First-principles data

amorphous SiO2 surface model (OH coverage = 4.1 nm⁻²), band of the C-H stretch of CH3 bonded to N (2 modes per cell) at the reacting site before the step O-H* + O-SiMe2(NMe2)* → (O)2SiMe2* + HNMe2 (earlier: SiMe2(NMe2)2 binds at O-H and loses NMe2 as HNMe2), simulation cell of 1.5 nm²; r2SCAN+rVV10 (remark: one small patch, and a learned potential made the glass); mean length of the stretching bonds 1.095 Å; Cartesian force constant between the bond's two atoms (along the bond) 29.2 eV/Å²
free pair of neutral manganese and mercury atoms, lowest unrestricted SCF solution located; scalar-relativistic r2SCAN; expectation value of S² (2.2 Å apart) 8.78; expectation value of S² (2.4 Å apart) 8.78; expectation value of S² (2.6 Å apart) 8.78; expectation value of S² (2.8 Å apart) 8.78
strontium digallide (SrGa2) (P6/mmm, #191), r2SCAN lattice parameters and atomic positions; PBEsol; product ρλ of resistivity and mean free path (constant mean free path, along a) 16.6 ×10⁻¹⁶ Ω m²; product ρλ of resistivity and mean free path (constant mean free path, along c) 36.4 ×10⁻¹⁶ Ω m²; product ρλ of resistivity and mean free path (constant mean free path, from the conductivity's mean over directions) 20.2 ×10⁻¹⁶ Ω m²
Si (Fd-3m), ordered alloy with Bi on 1 of 16 Si sites, neutral Si15Bi cell of symmetry F-43m, in tension along [111], other stresses relaxed; r2SCAN; true tensile stress (at 1% tensile strain) 1.34 GPa; true tensile stress (at 2.5% tensile strain) 3.37 GPa; true tensile stress (at 5% tensile strain) 6.92 GPa; true tensile stress (at 7.5% tensile strain) 10.3 GPa; true tensile stress (at 10% tensile strain) 13.2 GPa; true tensile stress (at 12.5% tensile strain) 15.0 GPa
electron-impact ion-pair formation from gas-phase SbH2(SiH3) producing SbH2⁻ and SiH3⁺; CCSD(T)//ωB97X-D3(BJ) (remark: not checked against measurements); thermochemical threshold energy at 0 K 9.17 eV
gas-phase electron-impact dissociative ionization e + WH2F → WHF⁺ + H + 2e; ωB97M-V//ωB97X-D3(BJ) (remark: not checked against measurements); thermochemical threshold energy at 0 K 11.33 eV
PbZrO3 (Pbam), Be on Pb's site, on the 4g site with 4 O neighbours at a mean 2.50 Å; r2SCAN with HSE06 band edges (remark: a charge may not be stable; a lower state may be missing; a further charge may be stable); highest stable charge 0.00 e; lowest stable charge -2 e
single interstitial Mo atom in a-Ta2O5, q = +3, ensemble mean over amorphous models, lowest-energy site in each; r2SCAN (remark: a learned potential made the glass); Bader charge of Mo 1.99 e; net spin moment 3 μB
h-BN (P63/mmc), Pd on B's site; r2SCAN+rVV10 with HSE06 band edges (remark: less sure for a partly filled d or f shell; an unsure finite-size correction; the host's gap may be too narrow); transition level above valence band (-2/-3) 5.04 eV; transition level below conduction band (-2/-3) 0.47 eV
gas-phase dissociation GaMe(O2CH) → GaMe + O2CH; CCSD(T)//ωB97X-D3(BJ) (remark: not checked against measurements); bond dissociation energy at 0 K 3.26 eV
monoclinic (P21/c) HfO2 with Al on 6.25% of the cation sites and compensating vacancies on 1.56% of the O sites, clamped to the polar phase's (111) plane at +3% biaxial strain, in its own lowest orientation, one quasi-random Hf30Al2O63 cell; r2SCAN+rVV10 (remark: not checked against measurements); mean static permittivity (at fixed strain) 20.3; static permittivity normal to the film (at fixed strain, with its long axis at about 55° to the film's normal, its twofold axis at about 55° to the film's normal and the normal within its obtuse angle) 17.8; mean optical permittivity 4.59; lowest principal static permittivity (at fixed strain) 15.8; middle principal static permittivity (at fixed strain) 18.7; highest principal static permittivity (at fixed strain) 26.2
solid Ga(C10H18N3)H2 (C10H18N3 has SMILES CN(C)Cc1ccc(CN(C)C)[n-]1), molecular crystal, space group P21/c, 4 formula units per primitive cell, hypothetical packing copied from the Al analogue; rev-vdW-DF2; mean Ga-N bond length 2.220 Å; shortest intermolecular C-H contact 2.57 Å; shortest intermolecular H-H contact 2.16 Å; shortest intermolecular C-C contact 3.41 Å; shortest intermolecular Ga-C contact 3.85 Å
amorphous In-Zn-O with In:Zn = 1:3, O atom (bonded to 1 In and 3 Zn at 1.95 to 2.22 Å), quenched sample no. 1, free of defects; HSE06 on r2SCAN geometries (remark: such values missed their lab check; a learned potential made the glass); quadrupole coupling C_Q of ¹⁷O 1.99 MHz
second intermediate in the aqueous cleavage of the Ta-N bond of TaO(OH)2-NHTaO(OH)2 (a cluster model of the oxidised surface of a nitride of Ta) by H2O2 (keeping its O-O bond), 3 further explicit waters, etchant at 1 mol/L, a path on which the metal first binds the new group; at this point: with the bond whole and a new group other than water on the metal; ωB97M-V/SMD//B3LYP-D4; Ta-N Wiberg bond order (bond to the leaving group) 0.37; intrinsic atomic orbital charge on the central Ta 1.95 e; intrinsic atomic orbital charge on the leaving N -0.95 e
wurtzite AlN (P63mc), interstitial C, charge +3, spin 1/2, about C3v symmetry, nucleus: Al with 3 N at 1.83 to 1.85 Å, 3.86 Å from the atom with the most spin, mean of 3 alike; r2SCAN on HSE06 geometries (remark: this charge is never the stable one; a lower, rearranged state exists); quadrupole coupling eQVzz/h of ²⁷Al 25.6 MHz; net spin on the atom (in its Voronoi cell) 0.008 electrons
bond cleavage in gaseous GeOF2⁻ yielding GeF2⁻ and a neutral O atom; ωB97M-V//ωB97X-D3(BJ) (remark: not checked against measurements); dissociation energy at 0 K 4.55 eV
one N atom replacing one O atom in a-InGaZnO4, oxygen site, original nearest neighbors: Ga 1.86 Å, Zn 1.97 Å, In 2.21 Å; r2SCAN (remark: a learned potential made the glass; not checked against measurements, and a related check on crystals missed; a single hole may be bound too weakly; one site in one model); effective correlation energy U -0.31 eV
Cl2 adsorbed on the clean W(110) surface, coverage 0.88 per nm², reacted: split into 2 × Cl (on W), 1 Cl-Cl bond opened; rev-vdW-DF2; shortest bond from adsorbate Cl to surface W 2.49 Å
the aqueous cleavage of the Si-O bond of Si(OSiH3)(OH)2-OSiH3 (a cluster model of SiO2) by water (helped by H2SO4), 3 further explicit waters, etchant at 1 mol/L, its parts already together, associative path; B3LYP-D4/C-PCM (remark: this method missed its lab check); Gibbs energy rise at 25 °C (between the two points that set ωB97M-V's barrier) 73.4 kJ/mol
TiN(100) (bare) versus OH-terminated a-SiO2 at 4.1 per nm², initial uptake of (benzene)(1,3-cyclohexadiene)ruthenium with no inhibitor, partial pressure of the precursor: 10 Pa; transition-state theory on optB88-vdW//r2SCAN+rVV10 (no better than guessing on published processes) (remark: r2SCAN+rVV10 missed its lab check on sticking probabilities; first steps on ideal surfaces, not a film's selectivity; one patch of a glass that a learned potential made; the limits are for a further step that takes 1 s or no time; the slab has a lower form; this approach missed its lab check on selectivity; uptake on SiO2 may be too low; uptake on TiN(100) may be too high); lower limit of log10 of the uptake rate on TiN(100) over that on SiO2 (150 °C) 0.0; lower limit of log10 of the uptake rate on TiN(100) over that on SiO2 (250 °C) 0.6; lower limit of log10 of the uptake rate on TiN(100) over that on SiO2 (350 °C) 1.3; upper limit of log10 of the uptake rate on TiN(100) over that on SiO2 (150 °C) 1.1; upper limit of log10 of the uptake rate on TiN(100) over that on SiO2 (250 °C) 4.5; upper limit of log10 of the uptake rate on TiN(100) over that on SiO2 (350 °C) 6.9
the reaction RhH(CO)4* + O* → RhH(CO)3* + CO2* on Rh(111); harmonic transition-state theory on rev-vdW-DF2 (remark: this method missed its lab check on barriers; the barrier may be far too high, as the path may not begin at the reactant's lowest pose; only an estimate, as no saddle converged); log10 of the backward rate constant in s⁻¹ (300 °C, per site at unit coverages) -1.6
bilayer of GaSe-type In2SSe (Se-In-In-S from the bottom) on InSe midway between AbbA BccB and AbbA CaaC stacking, anion positions in capital letters, lowest plane first, strained to remove the lattice mismatch; HSE06-D3(BJ) on r2SCAN+rVV10 geometries (remark: not checked against measurements); electrostatic potential step (vacuum above minus below) -182.4 mV
pristine NiAl (110) facet, O atom (bonded to H and C) of intact adsorbed EtCOOH, θ = 1.08 nm⁻²; RPBE ΔSCF on r2SCAN+rVV10 geometries (remark: not checked against measurements); core-level O 1s binding-energy shift (relative to O bonded to H and C in gaseous EtCOOH, after adding the adsorbate-free surface's work function) -1.70 eV
bare Ru(0001) versus amorphous TiO2 with 4.1 OH per nm², initial uptake of (1,3-cyclohexadiene)(p-cymene)ruthenium with no inhibitor, precursor at 10 Pa; transition-state theory on r2SCAN+rVV10 (no better than guessing on published processes) (remark: this method missed its lab check on sticking probabilities; first steps on ideal surfaces, not a film's selectivity; one patch of a glass that a learned potential made; the limits are for a further step that takes 1 s or no time; this approach missed its lab check on selectivity; uptake on Ru(0001) may be too high; uptake on TiO2 may be too low); lower limit of log10 of the uptake rate on Ru(0001) over that on TiO2 (250 °C) 0.0; lower limit of log10 of the uptake rate on Ru(0001) over that on TiO2 (350 °C) 0.3; upper limit of log10 of the uptake rate on Ru(0001) over that on TiO2 (250 °C) 4.4; upper limit of log10 of the uptake rate on Ru(0001) over that on TiO2 (350 °C) 6.9